Simulation summary

At the LDA level, polar o-Hf0.5Zr0.5O2 co-doped on the cation sublattice with Mg (6.25%) and W (6.25%) (relaxed lattice parameters and positions (zero stress), one Hf14Zr14Mg2W2O64 SQS, no configurational averaging) (remark: not checked against measurements) shows a tr(ε∞)/3 of 5.42.
According to PBEsol, o-Hf0.5Zr0.5O2 (Pca2_1) anion-doped with S on 1.56% of the anion sublattice (relaxed lattice parameters and positions (zero stress), one Hf16Zr16O63S SQS, no configurational averaging) (remark: not checked against measurements) has a tr(ε∞)/3 of 5.45.
According to r2SCAN+rVV10, polar o-ZrO2 co-doped on the cation sublattice with Sc (6.25%) and W (3.12%) (relaxed lattice parameters and positions (zero stress), one Zr29Sc2WO64 SQS, no configurational averaging) (remark: not checked against measurements) has a tr(ε∞)/3 of 5.10.
At the r²SCAN level, aluminum and scandium co-doped monoclinic HfO2 (P21/c) on 3.12% and 3.12% of cation sites respectively, with 1.56% of O sites vacant for charge compensation (relaxed lattice parameters and positions (zero stress), one Hf30AlScO63 SQS, no configurational averaging) (remark: not checked against measurements) shows a tr(ε∞)/3 of 4.49.
At the r2SCAN+rVV10 level, the tetragonal polymorph of Hf0.5Zr0.5O2 (P42/nmc) with 3.12% of its cation sites taken by Sr and 3.12% by W (relaxed lattice parameters and positions (zero stress), one Hf15Zr15SrWO64 SQS, no configurational averaging) (remark: not checked against measurements) shows a tr(ε∞)/3 of 4.93.
At the r²SCAN level, the tetragonal polymorph of HfO2 (P42/nmc) with 3.12% of its cation sites taken by Mg and 3.12% by Mo (relaxed lattice parameters and positions (zero stress), one Hf30MgMoO64 SQS, no configurational averaging) (remark: not checked against measurements; the tetragonal cell is distorted, and is tetragonal only on average; the cell is held, and may deform if free) shows a tr(ε∞)/3 of 4.75.
At the r2SCAN+rVV10 level, tetragonal (P42/nmc) HfO2 with Al on 6.25% of the cation sites, Gd on 6.25% of the cation sites and compensating vacancies on 3.12% of the O sites (stress-free, one quasi-random Hf28Al2Gd2O62 cell) (remark: not checked against measurements; the tetragonal cell is distorted, and is tetragonal only on average) shows a tr(ε∞)/3 of 4.57.
According to PBEsol, polar orthorhombic Hf0.5Zr0.5O2 (space group 29) with cation-site Pr at 12.5% and compensating O vacancies on 3.12% of the O sublattice (relaxed lattice parameters and positions (zero stress), one Hf14Zr14Pr4O62 SQS, no configurational averaging) (remark: not checked against measurements) has a tr(ε∞)/3 of 5.19.
At the LDA level, the tetragonal polymorph of HfO2 (P42/nmc) with 6.25% of its cation sites taken by Si and 6.25% by Sn (relaxed lattice parameters and positions (zero stress), one Hf28Si2Sn2O64 SQS, no configurational averaging) (remark: not checked against measurements; the tetragonal cell is distorted, and is tetragonal only on average) shows a tr(ε∞)/3 of 5.03.
According to r2SCAN+rVV10, charge-compensated Ga-doped tetragonal Hf0.75Zr0.25O2 (P42/nmc) with Ga on 12.5% of cation sites and vacancies on 3.12% of O sites (relaxed lattice parameters and positions (zero stress), one Hf21Zr7Ga4O62 SQS, no configurational averaging) (remark: not checked against measurements; the tetragonal cell is distorted, and is tetragonal only on average) has a tr(ε∞)/3 of 4.72.
According to r²SCAN, charge-compensated Sc-doped tetragonal ZrO2 (P42/nmc) with Sc on 12.5% of cation sites and vacancies on 3.12% of O sites (εxx = εyy = 0% referred to the polar phase's (111) plane, this phase's own lowest-energy orientation, one SQS realization, Zr28Sc4O62) (remark: not checked against measurements) has a tr(ε∞)/3 of 4.98.
According to HSE06, Hf0.5Zr0.5O2:Ca,W (3.12 and 3.12 cat%, respectively) in the monoclinic P21/c phase (relaxed lattice parameters and positions (zero stress), one Hf15Zr15CaWO64 SQS, no configurational averaging) (remark: not checked against measurements) has a tr(ε∞)/3 of 4.41.
According to r²SCAN, monoclinic (P21/c) HfO2 where Y occupies 3.12% of the cation sites and F occupies 1.56% of the anion sites (relaxed lattice parameters and positions (zero stress), one Hf31YO63F SQS, no configurational averaging) (remark: not checked against measurements) has a tr(ε∞)/3 of 4.50.
At the HSE06 level, polar orthorhombic Hf0.75Zr0.25O2 (space group 29) with cation-site Ba at 6.25% and compensating O vacancies on 3.12% of the O sublattice (relaxed lattice parameters and positions (zero stress), one Hf23Zr7Ba2O62 SQS, no configurational averaging) (remark: not checked against measurements) shows a tr(ε∞)/3 of 4.42.